DFT results

isolated Au adatom on strained Cu(100) (in-plane εxx = εyy = −1.5%)
functional: transition-state theory on RPBE with r²SCAN+rVV10's prefactor
remark: not checked against measurements; the prefactor is assumed, and may be tenfold off
exchange rate per path with a surface atom at 25 °C: 0.00036 s⁻¹
exchange rate per path with a surface atom at 100 °C: 0.53 s⁻¹
exchange rate per path with a surface atom at 250 °C: 2100 s⁻¹
exchange rate per path with a surface atom at 400 °C: 210000 s⁻¹